Simulation summary

With r²SCAN+rVV10, we obtain for a C atom (in C11H24N3Zr; bonded to 3 H and N; one of 5 alike) of reacted ZrCp(NMe2)3 (turned into C11H24N3Zr (with H from the slab, on Hf and O)) on hydroxylated monoclinic HfO2(001), with 7.6 bridging OH per nm² (coverage 0.95 per nm²) (remark: other products may be lower) a shortest C–H bond length of 1.09 Å, a maximum C–H bond length of 1.10 Å, a C-N bond distance of 1.44 Å and a vertical position with respect to the top non-H surface atom prior to adsorption of 4.8 Å.